the gas-phase insertion ReCl5 + SiH2 → Re(SiH2Cl)Cl4 by r2SCAN-D4//ωB97X-D3(BJ) (remark: the same calculation in ωB97M-V missed its lab check on transition metals' reaction enthalpies; strong spin-orbit coupling is left out; the bond is only partly broken in the product) -> H(products) − H(reactants) at 298 K -290.6 kJ/mol
homogeneous gas reaction in which MoBr4 oxidatively adds CH4 to afford MoH(CH3)Br4 by CCSD(T)//ωB97X-D3(BJ) (remark: the same calculation in ωB97M-V missed its lab check on transition metals' reaction enthalpies) -> H(products) − H(reactants) at 298 K 188.3 kJ/mol
the gas-phase protolysis Sc(CH3O)Cl2 + CH3OH → Sc(CH3O)2Cl + HCl by PBE0-D3(BJ)//ωB97X-D3(BJ) (remark: the same calculation in ωB97M-V missed its lab check on transition metals' reaction enthalpies) -> H(products) − H(reactants) at 298 K 31.7 kJ/mol
the gas-phase abstraction RhH(CO)4 + F → Rh(CO)4 + HF by PW6B95-D3(BJ)//ωB97X-D3(BJ) (remark: the same calculation in ωB97M-V missed its lab check on transition metals' reaction enthalpies) -> H(products) − H(reactants) at 298 K -285.6 kJ/mol
the gas-phase addition MoOF4 + N2H4 → Mo(NH2NH)(OH)F4 by PBE0-D3(BJ)//ωB97X-D3(BJ) (remark: not checked against measurements) -> H(products) − H(reactants) at 298 K -14.8 kJ/mol
gas-phase protolysis Mo((CH3)3CN)2Cl2 + HCOOH → Mo((CH3)3CN)2(HCOO)Cl + HCl by PW6B95-D3(BJ)//ωB97X-D3(BJ) (remark: the same calculation in ωB97M-V missed its lab check on transition metals' reaction enthalpies) -> H(products) − H(reactants) at 298 K 24.7 kJ/mol
homogeneous gas reaction in which Pt(CH3)2 oxidatively adds HF to afford PtH(CH3)2F by r2SCAN-D4//ωB97X-D3(BJ) (remark: the same calculation in ωB97M-V missed its lab check on transition metals' reaction enthalpies) -> H(products) − H(reactants) at 298 K -43.2 kJ/mol
gas-phase abstraction Ir(Me-amd)(CO)2 + CH3 → Ir(CH3NC(CH2)NCH3)(CO)2 + CH4, Me-amd: N,N'-dimethylacetamidinate by ωB97M-V//ωB97X-D3(BJ) (remark: this method missed its lab check on transition metals' reaction enthalpies) -> H(products) − H(reactants) at 298 K -35.9 kJ/mol, reaction free energy ΔG at 100 °C and 1 bar -31.9 kJ/mol, reaction free energy ΔG at 200 °C and 1 bar -31.1 kJ/mol, reaction free energy ΔG at 300 °C and 1 bar -30.4 kJ/mol, reaction free energy ΔG at 400 °C and 1 bar -29.6 kJ/mol
the gas-phase protolysis Ga(C2H5)2(OH) + H2O → Ga(C2H5)(OH)2 + C2H6 by ωB97M-V//ωB97X-D3(BJ) -> H(products) − H(reactants) at 298 K -81.6 kJ/mol, reaction free energy ΔG at 100 °C and 1 bar -81.4 kJ/mol, reaction free energy ΔG at 200 °C and 1 bar -81.7 kJ/mol, reaction free energy ΔG at 300 °C and 1 bar -82.0 kJ/mol, reaction free energy ΔG at 400 °C and 1 bar -82.3 kJ/mol
the gas-phase protolysis ReF6 + (CH3)3CNH2 → Re((CH3)3CNH)F5 + HF by r2SCAN-D4//ωB97X-D3(BJ) (remark: the same calculation in ωB97M-V missed its lab check on transition metals' reaction enthalpies; strong spin-orbit coupling is left out) -> H(products) − H(reactants) at 298 K -46.3 kJ/mol
the gas-phase ligand exchange Al(CH3)2Cl + SiH(CH3)3 → AlH(CH3)Cl + Si(CH3)4 by r2SCAN-D4//ωB97X-D3(BJ) (remark: not checked against measurements) -> H(products) − H(reactants) at 298 K 3.6 kJ/mol
the gas-phase oxidative addition Rh(C2H4)2(acac) + CH3CH2I → Rh(C2H4)2(C2H5)(acac)I, acac: acetylacetonate by ωB97M-V//ωB97X-D3(BJ) (remark: this method missed its lab check on transition metals' reaction enthalpies) -> H(products) − H(reactants) at 298 K -15.2 kJ/mol, reaction free energy ΔG at 100 °C and 1 bar 49.8 kJ/mol, reaction free energy ΔG at 200 °C and 1 bar 67.3 kJ/mol, reaction free energy ΔG at 300 °C and 1 bar 84.5 kJ/mol, reaction free energy ΔG at 400 °C and 1 bar 101.6 kJ/mol
gas-phase protolysis Sc(MeCp)3 + CH3OH → Sc(CH3O)(MeCp)2 + MeCpH, MeCpH: 1-methylcyclopentadiene by PW6B95-D3(BJ)//ωB97X-D3(BJ) (remark: the same calculation in ωB97M-V missed its lab check on transition metals' reaction enthalpies) -> H(products) − H(reactants) at 298 K -33.6 kJ/mol